Crystal & Space group & System & Functional & Remark & Heat of formation [eV/atom] \\
\hline
BePb4SSe4 & I4mm & - & r2SCAN+rVV10 & doubtful: it includes the strain energy of another functional's geometry & -0.55 \\
HfWN2 & P-6m2 & - & DFT-LDA & doubtful: it includes the strain energy of another functional's geometry & -1.25 \\
TiPtSi2 & Pmn2_1 & - & MACE-MPA-0 (machine-learned potential) & - & -0.57 \\
PdFe2Co & P3m1 & - & DFT (PBEsol) & - & 0.14 \\
ordered Hf0.5Zr0.5O2 & Pmn2_1 & - & DFT (PBE) & - & -3.41 \\
Mg3GeO4 & Cm & - & MACE-MPA-0 (machine-learned potential) & doubtful: it includes the strain energy of another functional's geometry & -2.27 \\
PtNi3PbSi & P3m1 & - & DFT (PBE) & doubtful: it includes the strain energy of another functional's geometry & -0.12 \\
ScGa3B3 & R3m & - & PET-OMat-S (machine-learned potential) & - & 0.26 \\
ordered Hf0.5Zr0.5F4 & P2 & - & PBE+D3(BJ) & - & -3.67 \\
Pb3HfZr2O9 & P4/mmm & - & SevenNet-l3i5 (machine-learned potential) & - & -2.43 \\
K6HgTe4 & P63mc & - & PET-MAD-S 1.6 (machine-learned potential) & - & -1.13 \\
TiSnSe2Te2 & - & two-dimensional crystal & DFT (PBEsol) & - & -0.50 \\
CoNi3Si8 & Cmmm & - & DFT (PBE) & - & -0.40 \\
Sc4Ga3BN8 & Pm & - & PET-OMat-S (machine-learned potential) & - & -0.99 \\
GaNbO4 (gallium niobate) & P2/m & - & MACE-MPA-0 (machine-learned potential) & doubtful: it includes the strain energy of another functional's geometry & -2.16 \\
AlBNP & P3m1 & - & revTPSS & doubtful: it includes the strain energy of another functional's geometry & -0.33 \\
Ge3As4 & P63/m & - & DFT (PBE) & doubtful & 0.19 \\
Fe2CoNi2 & R-3m & - & DFT (PBEsol) & - & 0.04 \\
CoRuAl2 & P4/mmm & - & PET-OMat-S (machine-learned potential) & - & -0.61 \\
ordered Hf0.25Zr0.75O2 & P-4m2 & - & r2SCAN meta-GGA & doubtful: it includes the strain energy of another functional's geometry & -3.71 \\
TaNb3V2C3 & Cm & - & DFT (PBEsol) & - & -0.52 \\
Al2VO5 & I4_1/amd & - & PBE+U & - & -2.93 \\
ZrSnSe4 & P-4m2 & - & PW91 & doubtful: it includes the strain energy of another functional's geometry & -0.65 \\
Mg2GeSiN4 & Pc & - & PET-OMAD-S (machine-learned potential) & - & -1.00 \\
VSnS3Se & P3m1 & - & DFT-LDA & - & -0.72 \\
InNiBr3 & Pnma & - & DFT (PBEsol) & - & -0.58 \\
Cd4Te3S & Cm & - & AM05 & doubtful: it includes the strain energy of another functional's geometry & -0.42 \\
GaSn & R-3m & - & SevenNet-0 (machine-learned potential) & doubtful: it relaxed to a cell whose proportions differ from the given one's by over 8% & 0.05 \\
ordered TaW0.5Mo0.5Si4 & Cmm2 & - & DFT-LDA & doubtful: it includes the strain energy of another functional's geometry & -0.49 \\
MgRuSn4 & I4/mcm & - & DFT (PBE) & - & -0.19 \\
InBNP & Cm & - & PET-MAD-S 1.6 (machine-learned potential) & - & 0.04 \\
AlNbO4 & I-4m2 & - & revTPSS & doubtful: it includes the strain energy of another functional's geometry & -2.61 \\